Calculated properties

Sc5Ru4In (110) [P4/mmm, #123] (6.8 Å thin film) was studied in r²SCAN, where its ⟨d_NN⟩ equals 2.726 Å, its slab thickness between the outermost nuclei equals 4.768 Å and its minimum distance between any two atoms equals 2.615 Å.
Within GGA-PBEsol, a (010) film of Mg5Rh6Bi (about 13 Å thick ({110} on the underlying cubic axes), with Cd for the outermost Mg) is found to have a ⟨d_NN⟩ of 2.667 Å, a vertical distance between the top and bottom atoms of 11.70 Å and a minimum distance d_min from a substitution site to any atom in the rest of the slab of 2.718 Å.
Within r²SCAN, RuFeP4 (110) [P2/m, #10] (4.9 Å thin film) is found to have a ⟨d_NN⟩ of 2.237 Å, a slab thickness between the outermost nuclei of 3.027 Å and a minimum distance between any two atoms of 2.189 Å.
IrRh2In4 (10-11) [R-3m, #166] (11.5 Å thin film) was studied in r²SCAN, where its ⟨d_NN⟩ equals 2.670 Å, its slab thickness between the outermost nuclei equals 10.56 Å and its minimum distance between any two atoms equals 2.611 Å.
Within GGA-PBEsol, SrMnPdAs2 (100) [I-4m2, #119] (4.2 Å thin film) is found to have a ⟨d_NN⟩ of 2.529 Å, a slab thickness between the outermost nuclei of 5.282 Å and a minimum distance between any two atoms of 2.382 Å.
The (101) surface of CaY4Pt5 [P4/mmm] (13.5 Å film) was studied in r²SCAN, where its ⟨d_NN⟩ equals 2.867 Å, its slab thickness between the outermost nuclei equals 12.59 Å and its minimum distance between any two atoms equals 2.755 Å.
Within r²SCAN, the (311) surface of Au [Im-3m] (12.2 Å film) is found to have a ⟨d_NN⟩ of 2.782 Å, a slab thickness between the outermost nuclei of 9.766 Å and a minimum distance between any two atoms of 2.781 Å.
Cs4CaF5 (001) [I4/m, #87] (9.0 Å thin film) was studied in r²SCAN, where its ⟨d_NN⟩ equals 2.501 Å, its slab thickness between the outermost nuclei equals 7.318 Å and its minimum distance between any two atoms equals 2.205 Å.
A (100)-oriented slab of YRh2B2C (approx. thickness 8 Å, Cu instead of the outermost Rh) was studied in GGA-PBEsol, where its ⟨d_NN⟩ equals 1.846 Å, its vertical distance between the top and bottom atoms equals 5.745 Å and its minimum distance d_min from a substitution site to any atom in the rest of the slab equals 2.124 Å.
LaRuSbO6 (11-20) [P312, #149] (7.9 Å thin film) was studied in HSE, where its ⟨d_NN⟩ equals 1.968 Å, its slab thickness between the outermost nuclei equals 6.941 Å and its minimum distance between any two atoms equals 1.794 Å.
Within r²SCAN, NbRh2Al3 (110) [P4/mmm, #123] (6.2 Å thin film) is found to have a ⟨d_NN⟩ of 2.569 Å, a slab thickness between the outermost nuclei of 4.320 Å and a minimum distance between any two atoms of 2.487 Å.
Within HSE, RbNaS (100) [P4/nmm, #129] (9.3 Å thin film) is found to have a ⟨d_NN⟩ of 2.882 Å, a slab thickness between the outermost nuclei of 7.032 Å and a minimum distance between any two atoms of 2.660 Å.
A 2D slab of Hf3TiS2Se6 [C2, #5] (layer count 2) was studied in HSE06+D3, where its ⟨d_NN⟩ equals 2.540 Å, its vertical distance between the top and bottom atoms equals 9.495 Å and its mean interlayer spacing ⟨d⟩ equals 6.300 Å.
Within GGA-PBEsol, SnGeSeTe (010) [R3m, #160] (8.3 Å thin film) is found to have a ⟨d_NN⟩ of 2.677 Å, a slab thickness between the outermost nuclei of 6.449 Å and a minimum distance between any two atoms of 2.579 Å.
Na3Ba3As2Bi (10-10) [P-62m, #189] (21.2 Å thin film) was studied in HSE, where its ⟨d_NN⟩ equals 3.175 Å, its slab thickness between the outermost nuclei equals 20.40 Å and its minimum distance between any two atoms equals 2.930 Å.
Within HSE, BaAl2S4 (100) [I422, #97] (11.5 Å thin film) is found to have a ⟨d_NN⟩ of 2.399 Å, a slab thickness between the outermost nuclei of 10.19 Å and a minimum distance between any two atoms of 2.251 Å.